First-principles data

## LiSc2Ti2N5 in P4_1
HSE06 results
volume: 10.2 Å3/atom

## Ag7Nb8O24 in R3
r2SCAN results
volume: 12.4 Å3/atom

## K3CuSnSi3 in Pmn2_1
r2SCAN results
crystal density: 2.62 g/cm³
E_compound − E_competing phases: 41 meV/atom
atomization energy per atom: 3.10 eV per atom

## MgSi(BO3)2 in R-3
r2SCAN results
bulk elastic modulus: 179 GPa

## Sc2HfTiIr4 in Pmm2, (001) surface
RPA, on RPBE's structures results
CO adsorption energy (RPA): -1.75 eV

## V4Ni2Pt3 in Immm
r2SCAN results
largest site-resolved magnetic moment: 1.19 μ_B
Js: 0.00 T
magnitude of the spin polarisation P at the Fermi energy: 0.00 %
lowest energy among non-FM spin configurations, referenced to FM: -28 meV per magnetic atom

## VFeSn in F-43m
r2SCAN results
modulus of rigidity: 51 GPa
E-modulus: 129 GPa

## Ti2TaMnCo4 in P4/mmm, (101) face
r2SCAN results
E_surf: 2.69 J m⁻²

## La3AuMo6O24 in P1
r²SCANh results
volume: 15.3 Å3/atom

## Mn5Al4Bi in P4/nmm
r2SCAN results
crystal density: 6.03 g/cm³
E_compound − E_competing phases: 69 meV/atom
atomization energy per atom: 3.48 eV per atom
density of states at the Fermi energy: 0.45 per eV per atom

## ZnInGaSnAs2P2 in P1
r²SCAN+rVV10 results
volume: 23.7 Å3/atom

## Co5Ge in Cmme
r2SCAN results
ΔEf: 0.03 eV per atom